HCOOH on EtCp-precovered Ru(0001) (1.9 EtCp/nm²), surface cell area 1.59 nm²
functional: RPBE//rev-vdW-DF2
remark: the same calculation in rev-vdW-DF2 missed its lab check on clean surfaces; the clean surface's cell may differ in width
adsorption energy penalty vs. the clean surface (positive = weaker binding): 0.28 eV